DFT results

We ran r2SCAN meta-GGA on ScZrNi2Sn2 in P-4m2 and found that its calculated E_gap is 0.00 eV.